DFT results

| Formula | Case | Functional | Remark | Result |
|---|---|---|---|---|
| H-transfer step from adsorbed IrH(PF3)4 to the Ir(111) surface, IrH(PF3)4* → Ir(PF3)4* + H* | - | harmonic transition-state theory on optB88-vdW//rev-vdW-DF2 | the same calculation in rev-vdW-DF2 missed its lab check on barriers; no saddle, as the path falls straight to the products; further bonds break past the saddle | log10 of the forward rate constant in s⁻¹ at 200 °C 10.2; log10 of the forward rate constant in s⁻¹ at 300 °C 10.4; log10 of the forward rate constant in s⁻¹ at 400 °C 10.5; log10 of the site-normalized backward rate constant in s⁻¹ at unit coverages, 300 °C 5.1; log10 of the fraction of gas-phase collisions with the surface that lead to reaction at 300 °C -0.3 |
| H-transfer step from adsorbed CH3NC(CH2)NCH3 to the Ru(10-11) surface, CH3NC(CH2)NCH3* → CH3NC(CH2)NCH2* + H* | - | harmonic transition-state theory on optB88-vdW//rev-vdW-DF2 | the same calculation in rev-vdW-DF2 missed its lab check on barriers | log10 of the forward rate constant in s⁻¹ at 200 °C 6.7; log10 of the forward rate constant in s⁻¹ at 300 °C 7.8; log10 of the forward rate constant in s⁻¹ at 400 °C 8.6; log10 of the site-normalized backward rate constant in s⁻¹ at unit coverages, 300 °C 5.5 |
| reaction Mo((CH3)3CN)(N(CH3)2)* → Mo(N(CH3)2)* + (CH3)3CN* on Si-terminated hexagonal MoSi2(10-11) | - | harmonic transition-state theory on RPBE//rev-vdW-DF2 | the saddle has no imaginary mode on a rigid slab | log10 of the forward rate constant in s⁻¹ at 200 °C 13.0; log10 of the forward rate constant in s⁻¹ at 300 °C 13.1; log10 of the forward rate constant in s⁻¹ at 400 °C 13.1; log10 of the site-normalized backward rate constant in s⁻¹ at unit coverages, 300 °C 3.4 |
| elementary step CNH* → NH* + C* on CoSi2(111) with Si termination | - | harmonic transition-state theory on optB88-vdW//rev-vdW-DF2 | the same calculation in rev-vdW-DF2 missed its lab check on barriers; the surface itself rearranges | log10 of the forward rate constant in s⁻¹ at 200 °C -5.3; log10 of the forward rate constant in s⁻¹ at 300 °C -2.5; log10 of the forward rate constant in s⁻¹ at 400 °C -0.5; log10 of the site-normalized backward rate constant in s⁻¹ at unit coverages, 300 °C 7.7 |
| dissociation step *SiH3SiH2 → *SiH3 + *SiH2 on the (111) facet of Mo | - | harmonic transition-state theory on RPBE//rev-vdW-DF2 | - | log10 of the forward rate constant in s⁻¹ at 200 °C 10.6; log10 of the forward rate constant in s⁻¹ at 300 °C 10.9; log10 of the forward rate constant in s⁻¹ at 400 °C 11.1; log10 of the site-normalized backward rate constant in s⁻¹ at unit coverages, 300 °C -4.1 |
| the reaction Al(iPr-amd)(CH3)* → Al(iPr-amd)* + CH3* on Al/Ni-terminated NiAl(110) | iPr-amd: N,N'-diisopropylacetamidinate | harmonic transition-state theory on RPBE//rev-vdW-DF2 | - | log10 of the forward rate constant in s⁻¹ at 200 °C 9.1; log10 of the forward rate constant in s⁻¹ at 300 °C 9.9; log10 of the forward rate constant in s⁻¹ at 400 °C 10.4; log10 of the site-normalized backward rate constant in s⁻¹ at unit coverages, 300 °C 9.1 |
| surface step CH3NCCH2(ads) → CH3N(ads) + CH2C(ads) on CsCl-structured RuSi(110) with mixed Ru/Si termination | - | harmonic transition-state theory on RPBE//rev-vdW-DF2 | - | log10 of the forward rate constant in s⁻¹ at 200 °C 3.7; log10 of the forward rate constant in s⁻¹ at 300 °C 5.5; log10 of the forward rate constant in s⁻¹ at 400 °C 6.7; log10 of the site-normalized backward rate constant in s⁻¹ at unit coverages, 300 °C 1.7; log10 of the fraction of gas-phase collisions with the surface that lead to reaction at 300 °C -10.0 |
| elementary step SiBrN(CH3)2* + * → SiN(CH3)2* + Br* on Mo3Si(110) with Si termination | - | harmonic transition-state theory on optB88-vdW//rev-vdW-DF2 | the same calculation in rev-vdW-DF2 missed its lab check on barriers | log10 of the forward rate constant in s⁻¹ at 200 °C 10.1; log10 of the forward rate constant in s⁻¹ at 300 °C 10.9; log10 of the forward rate constant in s⁻¹ at 400 °C 11.4; log10 of the site-normalized backward rate constant in s⁻¹ at unit coverages, 300 °C 12.4 |
| *NH3 + *Br → *NH2 + *HBr step over N-terminated ε-phase TaN(10-11) | - | harmonic transition-state theory on r2SCAN+rVV10//rev-vdW-DF2 | the same calculation in rev-vdW-DF2 missed its lab check on barriers; probably too high; only an estimate, as no saddle converged | base-10 logarithm of the per-site forward rate constant in s⁻¹ at 200 °C and unit coverages -7.4; base-10 logarithm of the per-site forward rate constant in s⁻¹ at 300 °C and unit coverages -3.6; base-10 logarithm of the per-site forward rate constant in s⁻¹ at 400 °C and unit coverages -0.9; log10 of the site-normalized backward rate constant in s⁻¹ at unit coverages, 300 °C 9.9 |
| surface reaction CHCHC(CHC)CHC* + O* ⟶ CCHC(CHC)CHC* + OH* on the Ni(111) slab | - | harmonic transition-state theory on r2SCAN+rVV10//rev-vdW-DF2 | the same calculation in rev-vdW-DF2 missed its lab check on barriers | base-10 logarithm of the per-site forward rate constant in s⁻¹ at 200 °C and unit coverages 1.2; base-10 logarithm of the per-site forward rate constant in s⁻¹ at 300 °C and unit coverages 3.3; base-10 logarithm of the per-site forward rate constant in s⁻¹ at 400 °C and unit coverages 4.8; log10 of the site-normalized backward rate constant in s⁻¹ at unit coverages, 300 °C 4.4 |
| adsorbed Nb(CH3)3Cl2 + adsorbed H → adsorbed Nb(CH3)3Cl + adsorbed HCl on Si-terminated NbSi2(10-12) | - | harmonic transition-state theory on rev-vdW-DF2 | this method missed its lab check on barriers; a lower path, on which other bonds change too, may exist | base-10 logarithm of the per-site forward rate constant in s⁻¹ at 200 °C and unit coverages -5.3; base-10 logarithm of the per-site forward rate constant in s⁻¹ at 300 °C and unit coverages -1.9; base-10 logarithm of the per-site forward rate constant in s⁻¹ at 400 °C and unit coverages 0.5; log10 of the site-normalized backward rate constant in s⁻¹ at unit coverages, 300 °C 4.2 |
| reaction H2* + F* → HF* + H* on Si-terminated C54-TiSi2(111) | - | harmonic transition-state theory on r2SCAN+rVV10//rev-vdW-DF2 | the same calculation in rev-vdW-DF2 missed its lab check on barriers; DFT didn't follow the whole path | base-10 logarithm of the per-site forward rate constant in s⁻¹ at 200 °C and unit coverages -2.5; base-10 logarithm of the per-site forward rate constant in s⁻¹ at 300 °C and unit coverages -0.5; base-10 logarithm of the per-site forward rate constant in s⁻¹ at 400 °C and unit coverages 0.9; log10 of the site-normalized backward rate constant in s⁻¹ at unit coverages, 300 °C 8.1 |